Simulation summary

crystal; symmetry; theory; result
WO2F; P4/mmm, #123; DFT-LDA; "DOS within ~0.2 eV of EF 0.302 states/eV per atom; mean magnitude of the group velocity on the Fermi surface 6.630 10⁵ m/s"
CoNi2Ge6; Immm; vdW-DF-cx; DOS within ~0.2 eV of EF 0.358 states/eV per atom